Computed values

DFT (r2SCAN) run on monoclinic HfO2 in P21/c, monoclinic, oxygen-site fluorine next to a hafnium vacancy (FO–VHf) (remark: v_Hf(-4) may not be converged) finished: E_b for (F_O-V_Hf)⁻³ from F_O⁺¹ + V_Hf⁻⁴ (energy cost of separating the pair) = 1.83 eV
hybrid DFT (HSE06) run on alpha-quartz SiO2 in P3221, trigonal, silicon-site carbon next to silicon-site zirconium (CSi–ZrSi) finished: E_b for Fermi level at the valence band maximum (energy cost of separating the pair) = 1.02 eV, E_b for Fermi level in the middle of the gap (energy cost of separating the pair) = 0.66 eV, E_b for neutral defects (energy cost of separating the pair) = 0.66 eV